formula & symmetry & system & theory & remark & result \\
\hline
Co-Zn-Pd compound CoZn$_6$Pd & P4/mmm & under 10 GPa pressure & BEEF-vdW & - & electronic DOS in a window of about ±0.2 eV centered on the Fermi energy 0.490 states/eV per atom \\
ScTeCl & Pmmn & - & PET-OMAD-S+D3(BJ) (machine-learned potential) & - & average volume per atom 26.1 A^3/atom \\
Li$_2$SSe$_2$Si & Cmc2$_1$ & - & vdW-DF2 & - & computed direct gap E$_g$,dir 2.317 eV \\
IrPd2NiSi4 & Pm & - & vdW-DF3-opt1 & - & electronic DOS in a window of about ±0.2 eV centered on the Fermi energy 0.243 states/eV per atom \\
LiAg3HfTe4 & P-43m & - & DFT (PBEsol) & - & formation energy per atom -0.45 eV/atom \\
In2Al3NSb4 & R3m & - & MACE-MPA-0 (machine-learned potential) & without LO-TO splitting & highest-frequency Γ mode without LO–TO splitting 684 1/cm \\
Bi$_4$GeSe$_8$Sn & - & freestanding sheet, ε$_{biax}$ = +1% in plane & rev-vdW-DF2 & doubtful & WF 5.85 eV \\
Cr-W-Ni compound CrWNi$_{10}$ & Cm & - & PET-OMat-S (machine-learned potential) & - & formation energy per atom 0.01 eV/atom \\
indium germanide InGe & F$\bar{4}$3m & - & WC & - & electronic DOS in a window of about ±0.2 eV centered on the Fermi energy 0.675 states/eV per atom; mean Fermi velocity ⟨v$_F$⟩ 6.907 10⁵ m/s \\
C$_2$N$_2$VW$_3$ & P3m1 & - & hybrid DFT (HSE06) & - & formation energy per atom -0.31 eV/atom \\
LuVPO & Pmma & -1% biaxial strain in the (100) plane & DFT (PBEsol) & - & maximum local spin moment 1.646 μ_B; strain-induced change in total energy 2.528 meV/atom; mean in-plane stress σ$_∥$ (positive = tensile) -2.539 GPa \\
C$_{10}$H$_{12}$O$_8$ & P$\bar{1}$ & under 1.5 GPa pressure & rVV10 & - & lowest optical-branch frequency at the BZ center (negative for an imaginary mode) 60.50 1/cm \\
GeO$_6$Sc$_2$Zn & P$\bar{3}$m1 & - & rev-vdW-DF2 & - & lowest optical-branch frequency at the BZ center (negative for an imaginary mode) 48.24 1/cm \\
Ti-Al-Cu compound TiAl$_3$Cu$_{12}$ & Fmm2 & +1% strain applied along the [100] axis & DFT (r2SCAN) & - & average volume per atom 12.3 A^3/atom \\
Ir2Pd2CoNi3Si4 & Pmm2 & - & SevenNet-0 (machine-learned potential) & - & aggregate shear-wave velocity V$_S$ 1.815 km s⁻¹; Debye temperature from elastic wave velocities 264.1 K \\
MgZn5S4Se2 & P3m1 & at 4 GPa & hybrid DFT (HSE06) & - & electron effective mass 0.20 m₀ \\